[HSE06 on r²SCAN+rVV10 geometries] an NbOI2-type monolayer of NbOCl2, at -4% biaxial strain, relaxed from a polar start (remark: not checked against measurements; it has no polar well): VBM at S relative to the vacuum level above = -6.758 eV, zone-center conduction-band minimum (CBM) measured from the upper-surface vacuum level = -4.928 eV
[B2GP-PLYP-D3(BJ)//ωB97X-D3(BJ)] gas-phase SeOF fragmenting into SeF and atomic oxygen (remark: not checked against measurements): BDE at 0 K = 4.29 eV
[r²SCAN] amorphous phase of In-Ga-Zn-O with 1:3:2 cation stoichiometry, Ga atom (bonded to 4 O; 3.06 Å from the defect) at interstitial H (charge -1; as H on metal; nearest metals Ga at 1.5 Å, Zn at 2.6 Å, Ga at 3.0 Å, Ga at 3.0 Å and Ga at 3.1 Å) (remark: not checked against measurements; a learned potential made the glass; usually not the lowest form at this charge; without the cell's charged background, about 0.2 eV higher per unit of positive charge; with the core hole its sign may differ): Ga 1s binding energy shift in the initial-state approximation, relative to the Ga mean in the pristine film = -0.10 eV, defect-induced initial-state shift in the Ga 1s binding energy of the same atom = -0.09 eV
[scalar-relativistic PBE0] an isolated pair of neutral Ar and Sb atoms, lowest electronic state found, relative to the separate atoms (remark: not checked against measurements): interaction energy at a separation of 2 Å = 4.556 eV, interaction energy at a separation of 2.2 Å = 2.729 eV, interaction energy at a separation of 2.4 Å = 1.927 eV, interaction energy at a separation of 2.6 Å = 1.133 eV, interaction energy at a separation of 2.8 Å = 0.632 eV, interaction energy at a separation of 3 Å = 0.347 eV
[HSE06 on r²SCAN+rVV10 geometries] Sr-doped antipolar orthorhombic Pbca ZrO2 with 6.25% Sr on the cation sites and 3.12% charge-compensating O vacancies on the O sites, fully relaxed, single Zr30Sr2O62 SQS (remark: not checked against measurements): relative energy (polar Pca2_1 phase = 0) = -19.1 meV per formula unit
[PBE0-D3(BJ)/SMD//B3LYP-D4] aqueous transformation of the reactants HCl and Sc(OH)2(OSc(OH)2(H2O))(H2O) into the products ScCl(OH)2(H2O) and Sc(OH)3(H2O), undissociated solutes at 1 mol L⁻¹ in pure water, no explicit solvent molecules (remark: checked against only a few measurements): Gibbs free energy change for the reaction at 25 °C = -31.6 kJ mol⁻¹
[LDA] layered hexagonal Al0.75Sc0.25N (layers constrained to be planar) co-doped with 4.17% Zn on the cation sublattice and 4.17% O on the anion sublattice, fully relaxed, single Al34Sc12Zn2N46O2 SQS (remark: not checked against measurements): a = 3.377 angstrom, unit-cell edge c = 4.218 angstrom
[r²SCAN+rVV10] (10-10)-oriented 180° domain wall in Al0.417Ga0.583N with the wurtzite structure, inversion domain boundary of zigzag IDB* type, one randomly generated alloy arrangement with 216 sites: mean Al bond length inside a domain = 1.892 angstrom, mean Ga bond length inside a domain = 1.943 angstrom, Al mean bond length (domain wall) = 1.887 angstrom, Ga mean bond length (domain wall) = 1.937 angstrom
[PBEsol ΔSCF on r²SCAN+rVV10 geometries] gaseous tris(dimethylamido)aluminium dimer ([Al(NMe2)3]2), C atom (bonded to 3 H and N; C-N 1.48 Å; one of 4 alike), isolated molecule (remark: its lab check passed, but lacked some of these elements): C 1s core ionization energy (vacuum-level reference, calibrated using one measured peak) = 291.14 eV, XPS chemical shift of C 1s vs. C bonded to 4 H in CH4(g) = 0.30 eV
[HSE06 on r²SCAN geometries] amorphous phase of In-Ga-Zn-O with 4:2:3 cation stoichiometry, O atom (bonded to 2 Ga and 1 Zn at 1.80 to 1.98 Å), defect-free, melt-quenched sample 3 (remark: such values missed their lab check; a learned potential made the glass): ¹⁷O QCC (C_Q) = 5.59 MHz
[r²SCAN+rVV10] polar orthorhombic (Pca21) ZrO2 with Bi on 18.8% of the cation sites and compensating vacancies on 4.69% of the O sites, stress-free, one quasi-random Zr26Bi6O61 cell, lowest unconstrained path found for polarization reversal in 32 formula units (remark: not checked against measurements; a more distorted form of the stress-free polar phase is lower): transition-state energy for polarization switching, relative to the initial polar state = 65.3 meV per formula unit
[r²SCAN] indium gallium oxide (amorphous, 1 In per 2 Ga), Ga atom (bonded to 4 O at 1.82 to 1.87 Å), defect-free, melt-quenched sample 1 (remark: such values missed their lab check; a learned potential made the glass): NQCC C_Q for Ga-71 = 17.5 MHz, EFG tensor asymmetry = 0.50